crystal & symmetry & system & method & remark & result & measured \\
\hline
W$_{2}$Zr & Fd$\bar{3}$m & neutral zirconium vacancy, periodic cell with 24 atoms & DFT-r2SCAN & - & density of states N(E) averaged over approximately E$_{F}$ ± 0.4 eV 0.721 states/eV per atom & - \\
NiHI & P63/mmc & (11-20) surface, 11.1 Å film & DFT-PBE & - & work function φ 5.2 eV & - \\
Ni$_{2}$SeS & P$\bar{6}$m2 & (11$\bar{2}$0) surface, t$_{film}$ = 7.1 Å & DFT-PBE & - & density of states N(E) averaged over approximately E$_{F}$ ± 0.2 eV 1.044 states/eV per atom & - \\
GaAl$_{3}$As$_{4}$ & Pm$\bar{3}$m & - & DFT-r2SCAN & doubtful & enthalpy of mixing ΔH$_{mix}$ from the Fm$\bar{3}$m end members AlAs and GaAs 3.705 meV per atom & - \\
Pb$_{2}$MoZrHf$_{2}$ & Immm & (0 0 1) surface, t$_{film}$ = 15.1 Å & DFT-PBE & - & density of states N(E) averaged over approximately E$_{F}$ ± 0.2 eV 0.568 states/eV per atom & - \\
CaF$_{2}$ & Fm$\bar{3}$m & (1 1 1) surface, t$_{film}$ = 15.7 Å & DFT-r2SCAN & doubtful: it includes the strain energy of another functional's geometry & surface energy σ 0.5 J/m2 & surface energy 0.45 J/m² ((111) face, 298 K) \\
Hf2W2N5 & C2/m & (010) surface, 6.4 Å film & DFT-PBEsol & - & density of states N(E) averaged over approximately E$_{F}$ ± 0.2 eV 0.344 states/eV per atom & - \\
Ge$_{5}$Si$_{7}$ & P3m1 & neutral germanium vacancy (site 4 of 5), periodic cell with 36 atoms & DFT (LDA) & doubtful & net spin magnetisation per cell 0.000 μB & - \\
Sn$_{2}$GeSi$_{7}$C$_{2}$ & Cm & - & DFT-PBEsol & - & V/N 18 Å³/atom & - \\
alpha-AlLiO$_{2}$ & - & (11$\bar{2}$0) surface, t$_{film}$ = 7.0 Å & CHGNet 0.3.0 (machine-learned potential) & - & surface energy σ 1.5 J/m2 & - \\
potassium zinc phosphide K4ZnP2 & R-3m, #166 & substitutional Eu on the K site (Eu_K) (10-fold site), site fraction 1/16 & DFT-r2SCAN & doubtful & net spin magnetisation per cell 7.001 μB; largest single-site spin moment (m$_{max}$) 6.879 μB & - \\
Zn$_{4}$SeS$_{3}$ & P$\bar{4}$3m & - & DFT-PBE & - & maximum zone-centre vibrational frequency of the computational cell 294.8 cm^-1; enthalpy of mixing ΔH$_{mix}$ from the F$\bar{4}$3m end members ZnS and ZnSe 7.958 meV per atom & - \\
Sn$_{2}$TiSi$_{3}$O$_{12}$ & P2 & - & DFT-PBEsol & doubtful & directional harmonic mean hole mass ⟨1/m$_{h}$*⟩⁻¹ 6.012 m₀ & - \\
CdPbTe$_{2}$ & P6$_{3}$mc & 2D sheet, 2 ML & rVV10 & - & computed energy band gap 0.0 eV & - \\
W$_{2}$SSe$_{3}$ & C2/m & 2D sheet, 2 ML & PBE+D3(BJ) & - & cleaving energy 0.6 J/m2 & - \\
orthorhombic tridymite (SiO$_{2}$) & C222$_{1}$ & (1 1 0) surface, t$_{film}$ = 4.4 Å & WC & doubtful: it includes the strain energy of another functional's geometry & surface energy σ 0.5 J/m2 & SiO2 (phase not stated): mean surface energy 0.307 J/m² (silica) \\
Zn$_{4}$CdMgO$_{6}$ & P3m1 & gallium replacing zinc (site 4 of 4), on 1 of 12 sublattice sites & DFT-PBE & - & cell parameter a 3.325 Å; lattice constant c 16.32 Å; mean distance between the dopant and its 4 nearest neighbours 1.912 Å; relative change in mean atomic volume 0.294 % & - \\
Ge$_{4}$Si & C2/m & - & DFT (LDA) & - & computed largest energy gap near the Fermi level 0.329 eV; computed HOMO-LUMO energy gap ΔE$_{HL}$ 0.329 eV & Ge0.8Si0.2 (alloy, Fd-3m): band gap 0.86 eV (single crystal) \\
MoHfS$_{2}$Te$_{2}$ & P3m1 & - & PBE+D3(BJ) & - & computed energy band gap 0.0 eV & - \\
Pd2Ga & Pnma & (001) surface, 7.8 Å film & r2SCAN+rVV10 & - & work function φ 4.6 eV & - \\
Bi$_{2}$HgBa$_{2}$ & Ibam & - & DFT-PBEsol & - & density of states N(E) averaged over approximately E$_{F}$ ± 0.4 eV 0.261 states/eV per atom & - \\
Al$_{2}$CuMg & Cmcm & (0 0 1) surface, t$_{film}$ = 7.0 Å & DFT (LDA) & - & density of states N(E) averaged over approximately E$_{F}$ ± 0.2 eV 0.393 states/eV per atom & - \\
Cr3Si-type AlMo$_{3}$ & - & neutral molybdenum vacancy, periodic cell with 32 atoms & DFT-PBEsol & - & average outward displacement of the defect's nearest neighbors -0.008 Å; largest host-atom relaxation distance 0.076 Å & - \\
L12 Pt$_{3}$Mn & - & (1 1 1) surface, t$_{film}$ = 11.2 Å & MACE-MPA-0 (machine-learned potential) & - & surface energy σ 1.7 J/m2 & - \\
Hg$_{2}$Cd$_{4}$SeS$_{5}$ & P3m1 & - & DFT-PBEsol & - & G$_{H}$ 16.64 GPa; Hill-averaged Young's modulus 45.65 GPa; C11 87.62 GPa; C12 48.11 GPa; C13 42.41 GPa; C33 92.45 GPa & - \\
θ-CuAl$_{2}$ & I4/mcm & - & DFT-r2SCAN & - & formation enthalpy -0.2 eV/atom & formation enthalpy -9.75 kcal/mol, or -0.141 eV/atom (298 K) \\
MnP-type NiSi & Pnma & (0 0 1) surface, t$_{film}$ = 8.3 Å & DFT-PBEsol & - & surface energy σ 2.1 J/m2 & - \\
NiCoBeGe & F$\bar{4}$3m & (1 1 0) surface, t$_{film}$ = 5.8 Å & DFT-PBEsol & - & surface energy σ 1.7 J/m2 & - \\
NbTaAsP & Cm & neutral arsenic antisite on the niobium site (next to 2 As and 4 P), periodic cell with 36 atoms & DFT-PBEsol & - & average outward displacement of the defect's nearest neighbors 0.034 Å; largest host-atom relaxation distance 0.149 Å & - \\
CoNaCl$_{3}$ & Cmcm & lead replacing sodium, on 1 of 6 sublattice sites & DFT-PBEsol & doubtful & b lattice parameter 12.00 Å & - \\
Ca2Cl3Br & P-6m2 & (11-20) surface, 9.4 Å film & DFT-PBEsol & - & VBM depth below vacuum 6.2 eV & - \\
In$_{2}$S$_{3}$ & R$\bar{3}$m & 2D sheet, 1 ML & DFT-HSE06 & - & CBM depth below vacuum 5.5 eV & - \\